Simulation summary

The (010) surface of SrV2O5 (Pmmn) (ending in O over V, O and SrO) was studied in r2SCAN+U, where its calculated band gap at the surface equals 1.69 eV.

The (111) face of MgBa$_2$SeO$_6$ (Fm$\bar{3}$m, #225) (terminated by a half layer of Mg, with Ba beneath) was studied in r2SCAN, where its calculated band gap at the surface equals 1.39 eV.

Within r2SCAN, the (10$\bar{1}$0) face of AlCdGd$_3$S$_7$ (P6$_3$, #173) (terminated by a half layer of Cd, with S beneath) is found to have a calculated band gap at the surface of 2.41 eV.

Within r2SCAN+rVV10, the (112) surface of SrBiS2F (P4/nmm) (ending in S (out of SrS) over Bi, half a plane of F, S, Sr (out of SrS) and SrS) is found to have a calculated band gap at the surface of 1.00 eV.

Within r2SCAN, the (001) face of MoLuO$_4$Br (P$\bar{1}$, #2) (O-terminated, with Br and Mo beneath) is found to have a calculated band gap at the surface of 1.89 eV.

Within r2SCAN, the (110) surface of Mg2TiO4 (P4122) (ending in half a plane of Mg over MgTiO3) is found to have a calculated band gap at the surface of 3.64 eV.

Within r2SCAN, the (100) surface of RuSeS (P213) (ending in SeS over Ru) is found to have a calculated band gap at the surface of 0.44 eV.

Within r2SCAN+rVV10, the (10$\bar{1}$) face of scandium(III) telluride (C2/m, #12) (Sc$_2$Te$_3$-terminated, with Sc$_2$Te$_3$ beneath) is found to have a calculated band gap at the surface of 0.20 eV.

The (101) face of SnAu$_2$SrS$_4$ (I222, #23) (terminated by a half layer of Au, with S beneath) was studied in r2SCAN+rVV10, where its calculated band gap at the surface equals 1.05 eV.

Within r2SCAN, the (10$\bar{1}$) face of RuYO$_4$ (P2$_1$/c, #14) (Y-terminated, with RuO beneath) is found to have a calculated band gap at the surface of 0.07 eV.

Within r2SCAN, the (311) face of rock-salt gallium nitride (Fm$\bar{3}$m, #225) (terminated by a half layer of N, with Ga beneath) is found to have a calculated band gap at the surface of 1.16 eV.

Within r2SCAN+rVV10, the (010) face of silver(II) triflate (P$\bar{1}$, #2) (O-terminated, with F beneath) is found to have a calculated band gap at the surface of 0.79 eV.

The (110) face of VAgP$_2$S$_6$ (P2/c, #13) (terminated by a half layer of S, with S, Ag, P, a half layer of S and S beneath) was studied in r2SCAN+rVV10, where its calculated band gap at the surface equals 0.45 eV.

Within r2SCAN, the (112) surface of Ba3Zr2O7 (I4/mmm) (ending in Ba (out of BaO) over O (out of BaO) and 2 O) is found to have a calculated band gap at the surface of 3.43 eV.

The (10$\bar{1}$) face of sodium yttrium bromide (P2$_1$/c, #14) (Br-terminated, with Br beneath) was studied in r2SCAN+rVV10, where its calculated band gap at the surface equals 4.51 eV.

The (10$\bar{2}$) face of monoclinic lanthanum oxyorthosilicate (O-terminated, with O and O beneath) was studied in r2SCAN, where its calculated band gap at the surface equals 4.83 eV.

Within r2SCAN+rVV10, the (111) face of Ag$_3$RbTe$_2$ (C2/m, #12) (Ag-terminated, with Te beneath) is found to have a calculated band gap at the surface of 0.58 eV.

The (111) face of vacancy-ordered double perovskite rubidium hexabromopalladate (RbBr$_3$-terminated, with Pd beneath) was studied in r2SCAN+rVV10, where its calculated band gap at the surface equals 0.57 eV.

The (010) face of potassium tetrafluoroargentate(II) (P2$_1$/c, #14) (F-terminated, with K beneath) was studied in r2SCAN, where its calculated band gap at the surface equals 1.28 eV.

The (101) surface of CaY2O4 (Pnma) (ending in O (out of YO) over O, Y (out of YO) and Ca) was studied in r2SCAN, where its calculated band gap at the surface equals 3.69 eV.

Within r2SCAN, the (100) face of orthorhombic perovskite barium plutonate (terminated by 2 O, with BaO beneath) is found to have a calculated band gap at the surface of 0.78 eV.

The (001) face of C$_2$H$_3$KS$_3$ (P2$_1$/c, #14) (S-terminated, with H beneath) was studied in r2SCAN+rVV10, where its calculated band gap at the surface equals 2.47 eV.

The (011) surface of Zn2SiO4-III (Pnma) (ending in O over Zn, O and ZnO) was studied in r2SCAN, where its calculated band gap at the surface equals 3.13 eV.

Within r2SCAN+U, the (100) surface of La3VO6 (Cmc21) (ending in half a plane of O over La, half a plane of O and LaVO2) is found to have a calculated band gap at the surface of 1.15 eV.